DFT results

When LaVAs₂Cl₂ in No. 6 is calculated with PBE+D3(BJ), the mean La-site bond distance (CN = 6) is 2.911 Å.